Calculated properties

BN (F-43m), La on B's site, neutral, 1e20 defects/cm³ by HSE06 (partly with r²SCAN force constants) + T-matrix and Boltzmann transport (remark: the same calculation in r2SCAN missed its lab check; from a small supercell, whose images affect the defect strongly) => average inverse relaxation time for phonon-defect scattering at 3 THz (force-constant change ΔK only) 0.73 ns⁻¹, average inverse relaxation time for phonon-defect scattering at 4 THz (force-constant change ΔK only) 2.5 ns⁻¹, average inverse relaxation time for phonon-defect scattering at 6 THz (force-constant change ΔK only) 17 ns⁻¹, average inverse relaxation time for phonon-defect scattering at 8 THz (force-constant change ΔK only) 84 ns⁻¹, average inverse relaxation time for phonon-defect scattering at 12 THz (force-constant change ΔK only) 290 ns⁻¹, average inverse relaxation time for phonon-defect scattering at 16 THz (force-constant change ΔK only) 170 ns⁻¹
cubic BAs, Ge replacing As, -1 charge state, 1 × 10²⁰ defects per cm³, excluding phonon scattering by free carriers by PBEsol (partly with r²SCAN force constants) + T-matrix and Boltzmann transport (remark: the same calculation in r2SCAN missed its lab check on dopants that give free carriers; the change in the bonds probably reaches beyond the atoms calculated) => average inverse relaxation time for phonon-defect scattering at 1.5 THz (force-constant change ΔK only) 0.0043 ns⁻¹, average inverse relaxation time for phonon-defect scattering at 2 THz (force-constant change ΔK only) 0.014 ns⁻¹, average inverse relaxation time for phonon-defect scattering at 3 THz (force-constant change ΔK only) 0.12 ns⁻¹, average inverse relaxation time for phonon-defect scattering at 4 THz (force-constant change ΔK only) 1.9 ns⁻¹, average inverse relaxation time for phonon-defect scattering at 6 THz (force-constant change ΔK only) 5.1 ns⁻¹, average inverse relaxation time for phonon-defect scattering at 8 THz (force-constant change ΔK only) 4.4 ns⁻¹
beta-Ga2O3, F interstitial defect, -1 charge state, 1 × 10²⁰ defects per cm³, excluding phonon scattering by free carriers by r²SCAN + T-matrix and Boltzmann transport (remark: this method missed its lab check on dopants that give free carriers; the defect's scattering is probably a little low) => average inverse relaxation time for phonon-defect scattering at 1.5 THz (force-constant change ΔK only) 1.3 ns⁻¹, average inverse relaxation time for phonon-defect scattering at 2 THz (force-constant change ΔK only) 5.8 ns⁻¹, average inverse relaxation time for phonon-defect scattering at 3 THz (force-constant change ΔK only) 30 ns⁻¹, average inverse relaxation time for phonon-defect scattering at 4 THz (force-constant change ΔK only) 80 ns⁻¹, average inverse relaxation time for phonon-defect scattering at 6 THz (force-constant change ΔK only) 80 ns⁻¹
α-Al2O3, La replacing Al, 1×10²⁰ cm⁻³ neutral defects, La displaced from the lattice site after relaxation by HSE06 (partly with r²SCAN force constants) + T-matrix and Boltzmann transport (remark: the same calculation in r2SCAN missed its lab check) => average inverse relaxation time for phonon-defect scattering at 2 THz (force-constant change ΔK only) 0.61 ns⁻¹, average inverse relaxation time for phonon-defect scattering at 3 THz (force-constant change ΔK only) 3.3 ns⁻¹, average inverse relaxation time for phonon-defect scattering at 4 THz (force-constant change ΔK only) 12 ns⁻¹, average inverse relaxation time for phonon-defect scattering at 6 THz (force-constant change ΔK only) 120 ns⁻¹, average inverse relaxation time for phonon-defect scattering at 8 THz (force-constant change ΔK only) 180 ns⁻¹, average inverse relaxation time for phonon-defect scattering at 12 THz (force-constant change ΔK only) 220 ns⁻¹
4H-SiC, Co replacing C, 4H structure, cobalt shifted off the quasicubic carbon site to an interstitial-like position next to the vacancy, 1×10²⁰ defects per cm³ in the +1 charge state, ignoring scattering by free carriers by r²SCAN + T-matrix and Boltzmann transport (remark: this method missed its lab check on dopants that give free carriers; the defect's scattering is probably a little low) => average inverse relaxation time for phonon-defect scattering at 2 THz (force-constant change ΔK only) 0.88 ns⁻¹, average inverse relaxation time for phonon-defect scattering at 3 THz (force-constant change ΔK only) 8.9 ns⁻¹, average inverse relaxation time for phonon-defect scattering at 4 THz (force-constant change ΔK only) 150 ns⁻¹, average inverse relaxation time for phonon-defect scattering at 6 THz (force-constant change ΔK only) 49 ns⁻¹, average inverse relaxation time for phonon-defect scattering at 8 THz (force-constant change ΔK only) 150 ns⁻¹, average inverse relaxation time for phonon-defect scattering at 12 THz (force-constant change ΔK only) 140 ns⁻¹
B1 MgO, F replacing O, +1 charge state, 1 × 10²⁰ defects per cm³, excluding phonon scattering by free carriers by HSE06 (partly with r²SCAN force constants) + T-matrix and Boltzmann transport (remark: the same calculation in r2SCAN missed its lab check on dopants that give free carriers; the defect's scattering is probably a little low) => average inverse relaxation time for phonon-defect scattering at 2 THz (force-constant change ΔK only) 0.31 ns⁻¹, average inverse relaxation time for phonon-defect scattering at 3 THz (force-constant change ΔK only) 1.6 ns⁻¹, average inverse relaxation time for phonon-defect scattering at 4 THz (force-constant change ΔK only) 4.2 ns⁻¹, average inverse relaxation time for phonon-defect scattering at 6 THz (force-constant change ΔK only) 13 ns⁻¹, average inverse relaxation time for phonon-defect scattering at 8 THz (force-constant change ΔK only) 65 ns⁻¹, average inverse relaxation time for phonon-defect scattering at 12 THz (force-constant change ΔK only) 95 ns⁻¹
ZnInGaO4 (R3m), W replacing Zn, ordered model, q = +4, n_def = 1×10²⁰ cm⁻³, without phonon-carrier scattering by HSE06 (partly with r²SCAN force constants) + T-matrix and Boltzmann transport (remark: the same calculation in r2SCAN missed its lab check on dopants that give free carriers; the defect's scattering is probably a little low; the real, disordered material conducts heat much less well) => average inverse relaxation time for phonon-defect scattering at 0.5 THz (force-constant change ΔK only) 0.10 ns⁻¹, average inverse relaxation time for phonon-defect scattering at 1 THz (force-constant change ΔK only) 1.6 ns⁻¹, average inverse relaxation time for phonon-defect scattering at 1.5 THz (force-constant change ΔK only) 10 ns⁻¹, average inverse relaxation time for phonon-defect scattering at 2 THz (force-constant change ΔK only) 64 ns⁻¹, average inverse relaxation time for phonon-defect scattering at 3 THz (force-constant change ΔK only) 100 ns⁻¹, average inverse relaxation time for phonon-defect scattering at 4 THz (force-constant change ΔK only) 140 ns⁻¹
wurtzite AlN (P63mc), Si interstitial defect, +2 charge state, 1 × 10²⁰ defects per cm³, excluding phonon scattering by free carriers by r²SCAN + T-matrix and Boltzmann transport (remark: this method missed its lab check on dopants that give free carriers; the defect's scattering is probably a little low; rough, as a distortion around the defect is nearly unstable) => average inverse relaxation time for phonon-defect scattering at 2 THz (force-constant change ΔK only) 25 ns⁻¹, average inverse relaxation time for phonon-defect scattering at 3 THz (force-constant change ΔK only) 20 ns⁻¹, average inverse relaxation time for phonon-defect scattering at 4 THz (force-constant change ΔK only) 29 ns⁻¹, average inverse relaxation time for phonon-defect scattering at 6 THz (force-constant change ΔK only) 120 ns⁻¹, average inverse relaxation time for phonon-defect scattering at 8 THz (force-constant change ΔK only) 180 ns⁻¹, average inverse relaxation time for phonon-defect scattering at 12 THz (force-constant change ΔK only) 220 ns⁻¹
bixbyite In2O3, Pd replacing In, In(S6) site, q = +1, without phonon-carrier scattering, n_def = 1e20 cm⁻³ by r²SCAN + T-matrix and Boltzmann transport (remark: this method missed its lab check on dopants that give free carriers; the defect's scattering is probably a little low) => average inverse relaxation time for phonon-defect scattering at 0.5 THz (force-constant change ΔK only) 0.018 ns⁻¹, average inverse relaxation time for phonon-defect scattering at 1 THz (force-constant change ΔK only) 0.24 ns⁻¹, average inverse relaxation time for phonon-defect scattering at 1.5 THz (force-constant change ΔK only) 1.0 ns⁻¹, average inverse relaxation time for phonon-defect scattering at 2 THz (force-constant change ΔK only) 3.1 ns⁻¹, average inverse relaxation time for phonon-defect scattering at 3 THz (force-constant change ΔK only) 21 ns⁻¹, average inverse relaxation time for phonon-defect scattering at 4 THz (force-constant change ΔK only) 34 ns⁻¹
diamond-cubic Ge (Fd-3m), substitutional H impurity, q = -3, H relaxed into a vacancy–H_i-like complex, phonon–electron scattering omitted, n_def = 1 × 10^20 cm^-3 by HSE06 (partly with r²SCAN force constants) + T-matrix and Boltzmann transport (remark: the same calculation in r2SCAN missed its lab check on dopants that give free carriers; rough, as its electronic state depends on the k-points; rough, as an atom is too loosely held to be harmonic) => average inverse relaxation time for phonon-defect scattering at 0.5 THz (force-constant change ΔK only) 0.32 ns⁻¹, average inverse relaxation time for phonon-defect scattering at 1 THz (force-constant change ΔK only) 190 ns⁻¹, average inverse relaxation time for phonon-defect scattering at 1.5 THz (force-constant change ΔK only) 29 ns⁻¹, average inverse relaxation time for phonon-defect scattering at 2 THz (force-constant change ΔK only) 110 ns⁻¹, average inverse relaxation time for phonon-defect scattering at 3 THz (force-constant change ΔK only) 83 ns⁻¹, average inverse relaxation time for phonon-defect scattering at 4 THz (force-constant change ΔK only) 140 ns⁻¹
cubic BP, H interstitial defect, -1 charge state, 1 × 10²⁰ defects per cm³, excluding phonon scattering by free carriers by PBEsol (partly with r²SCAN force constants) + T-matrix and Boltzmann transport (remark: the same calculation in r2SCAN missed its lab check on dopants that give free carriers; from a small supercell, whose images affect the defect strongly) => average inverse relaxation time for phonon-defect scattering at 1.5 THz (force-constant change ΔK only) 0.011 ns⁻¹, average inverse relaxation time for phonon-defect scattering at 2 THz (force-constant change ΔK only) 0.036 ns⁻¹, average inverse relaxation time for phonon-defect scattering at 3 THz (force-constant change ΔK only) 0.22 ns⁻¹, average inverse relaxation time for phonon-defect scattering at 4 THz (force-constant change ΔK only) 1.0 ns⁻¹, average inverse relaxation time for phonon-defect scattering at 6 THz (force-constant change ΔK only) 70 ns⁻¹, average inverse relaxation time for phonon-defect scattering at 8 THz (force-constant change ΔK only) 76 ns⁻¹
zincblende AlAs (F-43m), F replacing As, uncharged, F shifted off its lattice site, akin to an interstitial next to a vacancy, 1E20 defects per cm³ by PBEsol (partly with r²SCAN force constants) + T-matrix and Boltzmann transport (remark: the same calculation in r2SCAN missed its lab check) => average inverse relaxation time for phonon-defect scattering at 0.5 THz (force-constant change ΔK only) 0.076 ns⁻¹, average inverse relaxation time for phonon-defect scattering at 1 THz (force-constant change ΔK only) 2.0 ns⁻¹, average inverse relaxation time for phonon-defect scattering at 1.5 THz (force-constant change ΔK only) 40 ns⁻¹, average inverse relaxation time for phonon-defect scattering at 2 THz (force-constant change ΔK only) 95 ns⁻¹, average inverse relaxation time for phonon-defect scattering at 3 THz (force-constant change ΔK only) 95 ns⁻¹, average inverse relaxation time for phonon-defect scattering at 4 THz (force-constant change ΔK only) 83 ns⁻¹